First-principles data

Within vdW-DF2, the (11-20) FrScSe2 surface (P63/mmc, #194) (film 10.0 angstroms in thickness) is found to have an electron affinity of 2.72 eV.

Within r2SCAN, the (1 0 0) facet of barium cobaltite (BaCoO3) (Cmcm, #63) (film 5.7 angstroms in thickness) is found to have an electron affinity of 3.13 eV.

the (0 0 1) Ra2GeO4 surface (I4/mmm, #139) (film 13.3 angstroms in thickness) was studied in r2SCAN+D3(BJ), where its electron affinity equals 0.58 eV.

Within LDA, the (010) surface of Ca2MgS3 (Immm) (13.8 Å film) is found to have an electron affinity of 2.66 eV.

Within TM, the (10-10) surface of Fr3OI (P63/mmc) (7.0 Å film) is found to have an electron affinity of 1.67 eV.

A 2D form of Sr2SnI6 (C2/m, #12) (2-layer) was studied in r2SCAN+rVV10, where its electron affinity equals 3.60 eV.

Within PBEsol, the (0 1 0) LaNb2O6 surface (C2/m, #12) (film 8.1 angstroms in thickness) is found to have an electron affinity of 3.23 eV.

Within HISS, Br replacing Se in a sheet of SnZnSSe (doped with 25% bromine) (remark: doubtful) is found to have an electron affinity of 4.90 eV.

the (1 1 0) Rb2AgNiF6 surface (Fm-3m, #225) (film 5.9 angstroms in thickness) was studied in HSE06, where its electron affinity equals 4.84 eV.

Within HSEsol, the (1 0 0) Zn2GaPN4 surface (I-4, #82) (film 11.1 angstroms in thickness) is found to have an electron affinity of 5.04 eV.

the (11-20) SrCeN2 surface (R-3m, #166) (film 10.8 angstroms in thickness) was studied in r2SCAN, where its electron affinity equals 1.33 eV.

Within r2SCAN, the (1 0 0) KTlS surface (P21/m, #11) (film 11.1 angstroms in thickness) is found to have an electron affinity of 1.59 eV.